DFT results

InGaZnO4 in a low-density amorphous state at 5.24 g/cm³, O atom (of a hydroxyl; neighbours Zn at 1.96 Å (which has 4 O), In at 2.13 Å (5 O); H at 0.966 Å; 0.97 Å from the defect) at interstitial H (charge +1; as a hydroxyl; nearest metals Zn at 2.5 Å, In at 2.7 Å, Ga at 3.2 Å, Ga at 3.4 Å and Zn at 3.5 Å) by r2SCAN with a full core hole (remark: such values missed their lab check; a learned potential made the glass) => O K-edge NEXAFS onset shift referenced to the same atom without the defect 2.21 eV, O K-edge absorption centroid shift relative to the same atom without the defect 0.88 eV
reaction Co(CH3N(CH3)CH2CHN(CH3)CH3)* → Co* + CH3N(CH3)CH2CHN(CH3)CH3* on Co/Si-terminated CoSi2(110) by r2SCAN+rVV10//rev-vdW-DF2 (remark: this method puts whole depositions too far uphill) => ΔEr (each adsorbed species calculated separately) -0.54 eV
Cu (space group Fm-3m), cleavage through a sheet of Se on Cu sites in the (100) plane, 1 Se per 4 primitive in-plane unit cells (planar density 3.92 × 10¹⁴ cm⁻²), electrically neutral cell, fracture plane between layers 1.79 Å apart, Se inside the crystal before fracture by r2SCAN => Bader charge on Se -0.50 e, shortest selenium-copper distance 2.527 Å, elongation along the sheet normal 0.27 Å
monoclinic ZrO2 (space group P21/c), Ge on Zr's site next to Si on Zr's site, charge -2, C1 symmetry, local vibrational mode: the highest of 3 by r2SCAN (remark: its lab check passed, but had no case like this; the structure may be metastable in r2SCAN) => change in harmonic wavenumber when the defect's silicon-28 atom is replaced by silicon-30 -11.8 cm^-1
α-Al2O3 (space group R-3c), gallium-oxygen pair (Ga_Al–O_i), charge -1, spin 1/2, about C1 symmetry, nucleus: Al with 7 O at 1.86 to 2.15 Å, 1.98 Å from the atom with the most spin, mean of 2 alike by HSE06 (remark: this charge is never the stable one; the isotropic part lacks core polarization) => isotropic ²⁷Al HFCC -31.4 MHz, ²⁷Al dipolar hyperfine coupling b (A∥ = a_iso + 2b) 0.81 MHz
Ge(100)-p(2×2) (clean, buckled dimers), C atom (bonded to 2 F and C, and to Ge of the surface; C-F 1.37 Å, C-C 1.50 Å, C-surface Ge 2.05 Å) of intact adsorbed hexafluorobutadiene, surface coverage 0.78 nm⁻² by HSE06 ΔSCF on r2SCAN+rVV10 geometries (remark: not checked against measurements) => C 1s binding energy minus that of C bonded to 2 F and C in gaseous C4F6 -3.07 eV
ZnTe (F-43m) with I replacing 3.12% of the Te atoms (5.6×10²⁰ cm⁻³), without spin-orbit coupling, r2SCAN+rVV10 cell size and shape kept as before doping, periodically spaced neutral dopants by TASK on r2SCAN geometries (remark: not checked against measurements) => EF relative to the CB edge (undoped host, rigid bands, equal number of added electrons) 0.473 eV, rigid-band density of states at the Fermi level of the undoped host at the same electron concentration 3.8e+21 per eV per cm³
O vacancy near the interface of HfO2 on SiO2 on Si(001), 2.8 Å into the amorphous HfO2 from interface 3, the second interface of SiO2 with HfO2, at a site bonded to 4 Hf, Fermi level at the VBM of Si, against O2 molecules by HSE06 (remark: one site in one model; not checked against measurements) => defect formation energy E_f for q = 0 6.23 eV
CH3NH* → CH3* + NH* on the Al/Cu-terminated θ-CuAl2(101) surface by harmonic transition-state theory on RPBE//rev-vdW-DF2 => lg(k_fwd/s⁻¹) at 200 °C -7.1, lg(k_fwd/s⁻¹) at 300 °C -3.4, lg(k_fwd/s⁻¹) at 400 °C -0.8, log10 of the backward rate constant in site⁻¹ s⁻¹ at 300 °C and unit coverages -7.8
hydroxylated monoclinic HfO2(-111), with 2.3 terminal OH and 2.3 bridging OH per nm², band of the antisymmetric C-H stretch of CH3 bonded to C (2 modes per cell) at the reacting site after the step O-H* + Ru(EtCp)(dmpd) → O-Ru(EtCp)* + Hdmpd (dmpd = 2,4-dimethylpentadienyl), 1.3 nm² cell by rev-vdW-DF2 (remark: the product may have lower forms) => average interatomic distance in the bonds that stretch 1.101 Å
reaction Ru(CH3NC(CH3)NCH2)(Me-amd)* → Ru(Me-amd)* + CH3NC(CH3)NCH2* on Al/Ru-terminated RuAl(110), Me-amd: N,N'-dimethylacetamidinate by RPBE//rev-vdW-DF2 (remark: the barrier may be too low, as DFT didn't follow the whole path; the barrier may be far too high, as the path may not begin at the reactant's lowest pose) => activation energy (Ea) relative to the adsorbed reactant state 1.61 eV
NO adsorbed on Si(111), with one Cl on each top Si atom, coverage 0.87 per nm², intact by r2SCAN+rVV10 (remark: the gap nearly closes, so it's sensitive to the cell and method; at best metastable, as a reacted form is lower in r2SCAN+rVV10) => shortest nonbonded N···Cl distance between adsorbate N and surface Cl 3.29 Å, largest change in N-O bond length on adsorption 0.000 Å
bare (101) facet of anatase-phase TiO2, band of the Mo-O stretch of O bonded to Mo and two Ti (one mode per cell) at the reacting site before the step MoO2Cl* → MoO2* + Cl* (earlier: MoO2Cl2 dissociates at its bond to Cl), simulation cell of 1.2 nm² by rev-vdW-DF2 (remark: not checked against measurements) => out-of-plane IR intensity per cell 60 km/mol
Ga-Zn-O in the amorphous phase (Ga:Zn at. ratio 1:1), Ga atom (neighbours O at 1.88, 1.88, 1.89 and 1.95 Å; nearest metal Zn at 3.02 Å; 2.27 Å from the defect) at an O vacancy (charge +2; the missing O was bonded to 1 Ga and 2 Zn; nearest metals Ga at 2.3 Å, Zn at 2.4 Å, Zn at 2.9 Å, Ga at 2.9 Å and Ga at 3.1 Å) by HSE06 on r2SCAN geometries (remark: such values missed their lab check; a learned potential made the glass) => ⁷¹Ga quadrupole coupling C_Q (eQV_zz/h) 59.3 MHz, asymmetry parameter of the nuclear quadrupole interaction 0.11
bare NiAl(110) surface, ordered monolayer of the alkyne C20H38 (R-C≡CH → RCC* + ½ H2, R = octadecyl), grafting density 4.33 molecules/nm², 1 per simulation cell by BEEF-vdW on rev-vdW-DF2 geometries (remark: this kind of calculation missed its lab check; such changes were mostly too negative) => ΔΦ -1.31 eV
wurtzite GaN (space group P63mc), sulfur-vacancy pair (SN–VGa), charge +1, spin 3/2, about C3v symmetry, nucleus: Ga with 3 N at 1.92 to 1.93 Å and 1 S at 2.29 Å, 3.32 Å from the atom with the most spin, mean of 3 alike by HSE06 (remark: the ground state is unsure; the isotropic part lacks core polarization) => gallium-69 hyperfine parameter along the principal axis of weakest coupling -0.64 MHz, intermediate-magnitude principal value of the ⁶⁹Ga hyperfine tensor -1.05 MHz, largest-magnitude principal value of the ⁶⁹Ga hyperfine tensor 2.02 MHz
Si3N4-covered Si(001), Si atom (bonded to 4 Si at 2.32 to 2.37 Å; 3.2 Å from the defect's centre; 7.9 Å into the Si from the other interface) at interstitial H (charge +1; 8.3 Å into the Si from the interface) in a stack by PBEsol ΔSCF on HSE06 geometries (remark: atoms' shifts narrowly missed their lab check; one small model of the interface; the frozen core made Si's shifts 12% too large in test molecules) => defect-induced shift in the Si 2p binding energy of the same atom 0.36 eV, initial-state contribution to the Si 2p core-level shift relative to the same atom without the defect 0.36 eV, screening part of the defect-induced Si 2p core-level shift (same atom, with vs. without the defect) 0.00 eV
amorphous indium gallium zinc oxide with an atomic ratio of In:Ga:Zn = 1:4:1, O atom (bonded to 3 Ga; 2.62 Å from the defect) at an O vacancy (charge +2; the missing O was bonded to 2 Ga and 1 Zn; nearest metals Ga at 1.6 Å, Ga at 2.4 Å, Zn at 2.7 Å, Ga at 3.0 Å and Ga at 3.5 Å) by r2SCAN (remark: not checked against measurements; a learned potential made the glass; includes a lasting rearrangement of the glass; without the cell's charged background, about 0.2 eV higher per unit of positive charge; with the core hole its sign may differ) => initial-state ΔBE(O 1s) vs. the O mean in the defect-free film 0.61 eV, ΔEB(O 1s, initial state) with respect to the same site in the defect-free cell 0.17 eV
gaseous V(S2CNEt2)3, from the solid, SG P21/c, 4 formula units in the primitive cell by rev-vdW-DF2 => total dipole moment 1.11 D, mean V-S bond length 2.429 Å
regular C-C bond with added H and OH near the interface of SiO2 on the polar faces of 4H-SiC (model 4), depth 1.1 Å in the 4H-SiC, SiO2 on Si-face (0001), interface 1 by HSE06 (remark: one site in one model; the passivant doesn't stay bonded at the defect; the defect moves or rebonds away from this site; its depth differs with its charge) => net magnetic moment (spin only) in charge state -1 1 Bohr magnetons, maximum Hirshfeld spin moment on a single atom (C), charge state -1 0.48 Bohr magnetons
P substituting for Cu at the coincidence interface of Al-terminated θ-CuAl2(001) with Ti(0001), areal solute density 1/1.08 nm⁻², commensurate 3:15 surface cells, θ = 15°, ε(Ti) = 0.1%, -3.6% by PBEsol (remark: the same calculation in r2SCAN missed its lab check; an idealized interface, with no sites tried inside the Ti; the partner has distorted; the interface was relaxed in a higher electronic state; the conductor would break within itself first; the fracture surfaces are metastable) => Rice-Wang strengthening energy per solute atom (positive = strengthening, negative = embrittling), solute remaining on the CuAl2 surface 0.83 eV
ferroelectric LiTaO3, nickel-for-lithium substitution (NiLi) by r2SCAN => number of singly occupied orbitals in the +3 charge state 0.0, number of singly occupied orbitals in the +2 charge state 1, number of singly occupied orbitals in the +1 charge state 2, number of singly occupied orbitals in the -1 charge state 0.0, on-site magnetic moment of Ni in the +2 charge state, integrated over the PAW sphere 0.89 Bohr magnetons, on-site magnetic moment of Ni in the +1 charge state, integrated over the PAW sphere 1.65 Bohr magnetons
Cl-adsorbed diamond(100) (θ = 11.9 Cl/nm², clean starting surface: 2×1, symmetric dimers), reaction HCl(g) → Cl(surface) + 1/2 H2(g), cell area 1.01 nm² by HSE06//r2SCAN+rVV10 (remark: r2SCAN+rVV10 missed its lab check on metals; r2SCAN+rVV10's magnetism here may be an artefact) => average reaction energy from zero to this coverage -0.21 eV
Ni (space group Fm-3m), fully relaxed (110)[001] shear deformation by PBEsol (remark: past the first instability in PBEsol) => ε⊥ (normal to the slip plane) at shear strain γ = 17.5% 0.1 %, ε⊥ (normal to the slip plane) at shear strain γ = 21% 0.2 %, ε⊥ (normal to the slip plane) at shear strain γ = 24.5% 0.3 %, ε⊥ (normal to the slip plane) at shear strain γ = 28% 0.2 %, ε⊥ (normal to the slip plane) at shear strain γ = 30% -0.3 %, ε⊥ (normal to the slip plane) at shear strain γ = 31.5% -0.8 %